DFT results

According to r²SCAN+D3(BJ)-ATM, a selenium atom occupying a sulfur lattice site (site 2 of 3) in diarsenic pentasulfide (As2S5) (No. 15) (1 in 20) (remark: doubtful: it includes the strain energy of another functional's geometry) has a substitution energy E_sub of 0.11 eV. According to r²SCAN, a (001) surface slab of TaMo (about 11 Å thick ({110} on the underlying cubic axes)) has a work function of 4.80 eV. At the HSE06 level, a silicon atom occupying a platinum lattice site in A15 Nb3Pt (No. 223) (1 in 8) shows a DOS within ~0.4 eV of EF of 0.674 states/eV per atom. At the HSE06 level, a germanium atom occupying a phosphorus lattice site (site 3 of 10) in SrSi7P10 (No. 1) (1 in 20) (remark: doubtful: it includes the strain energy of another functional's geometry) shows a substitution energy E_sub of 1.55 eV. At the r²SCAN+rVV10 level, a neutral tellurium antisite on the cadmium site (next to 1 S and 3 Te) in ordered Cd0.5Zn0.5S0.25Te0.75 (No. 6) (32-atom cell, from the pure elements) shows an energy of formation of 3.01 eV. At the LDA level, Y2NiF8(110) surface (No. 12) (11.0 Å film) shows a largest on-site spin moment of 1.680 Bohr magnetons. At the r²SCAN level, an aluminum atom occupying a zinc lattice site in Zr2CoZn (No. 123) (1 in 8) shows a substitution energy E_sub of -0.37 eV. At the r²SCAN level, WSi2C3 (P3m1) shows a DOS within ~0.4 eV of EF of 0.276 states/eV per atom. According to PBEsol, NaRuBi2O6(001) surface (No. 14) (12.0 Å film) (remark: not the ground state) has a net magnetic moment μ of 0.27 μ_B/atom. At the PBEsol level, CdHg2ZnS4 (I-42m) shows a formation enthalpy of -0.46 eV/atom. At the r²SCAN+SOC level, BaAg4Sb2(100) surface (No. 136) (12.7 Å film) shows a DOS within ~0.2 eV of EF of 0.269 states/eV per atom. At the PBEsol level, the neutral tellurium vacancy (next to 4 Cd) in PbCd3Se2Te2 (No. 6) (32-atom cell, from the pure elements) shows an energy of formation of 2.48 eV. At the LDA level, ScTiCu4Al2(110) surface (No. 141) (10.7 Å film) shows a calculated bandgap energy of 0.00 eV. At the HSE06 level, a neutral Sc vacancy (5-fold site) in Sc8P3Te3S (R-3m) (30-atom cell, from the pure elements) (remark: doubtful: it includes the strain energy of another functional's geometry) shows an energy of formation of 2.07 eV. According to rVV10, a free-standing 2D crystal of ordered GeS0.5Te0.5 (No. 26) (2 layers) (remark: doubtful) has a conduction band minimum below the vacuum level of 3.70 eV. At the HSE06 level, the neutral nickel vacancy (site 3 of 3) in Y2Ni4ZnAs3 (No. 115) (30-atom cell, from the pure elements) (remark: doubtful: it includes the strain energy of another functional's geometry) shows an energy of formation of 0.66 eV. According to TM, A15 Ti3Ir has a DOS within ~0.4 eV of EF of 1.315 states/eV per atom. At the rVV10 level, an iron atom occupying a tantalum lattice site (next to 5 Se and 1 Te) in ordered TaWSe3.5Te0.5 (No. 6) (1 in 4) shows a DOS within ~0.4 eV of EF of 0.405 states/eV per atom, a DOS spin polarization near EF of 11.27 % and a largest on-site spin moment of 0.705 Bohr magnetons. According to PBEsol, the neutral carbon vacancy in Zr5C2N3 (No. 139) (50-atom cell, from the pure elements) has an energy of formation of 1.16 eV. According to HSE06, TiMo3STe7 (No. 6) has a DOS within ~0.4 eV of EF of 0.312 states/eV per atom. At the HSE06 level, LaRhGeO(100) surface (No. 129) (6.2 Å film) shows a calculated bandgap energy of 0.00 eV. According to PBEsol+DMFT, VPt3 (No. 221) has a calculated bandgap energy of 0.00 eV. According to PET-OMat-S (machine-learned potential), CsScS2 (No. 160) has a c44 of 20.86 GPa, a ν_VRH of 0.264, a longitudinal wave velocity of the polycrystalline aggregate of 4.549 km/s, a polycrystalline transverse sound velocity of 2.578 km/s and a θD^el of 287.0 K. At the HSE06 level, the (101) surface of Mg5Zn4Al4 (I4/m) (7.6 Å film) shows a calculated bandgap energy of 0.00 eV.